Simulation summary

iron substituting for gallium near the interface of amorphous SiO2 on amorphous InGaZnO4, model 2, in the amorphous InGaZnO4, 4.1 Å away from interface 1 by HSE (remark: one site in one model; shallow levels aren't counted) -> stable charge with the Fermi level at the VBM of amorphous InGaZnO4 1 e, stable charge with the Fermi level at the CBM of amorphous InGaZnO4 0.00 e
substitutional N on an O site near the amorphous Al2O3/amorphous InGaZnO4 interface, in the amorphous InGaZnO4, 2.5 Å away from interface 1 by HISS (remark: one site in one model; shallow levels aren't counted; a nearby site is lower; a lower state of another sort isn't counted; includes a wider rearrangement of the stack; its depth differs with its charge) -> stable charge with the Fermi level at the VBM of amorphous InGaZnO4 3 e, stable charge with the Fermi level at the CBM of amorphous InGaZnO4 -1 e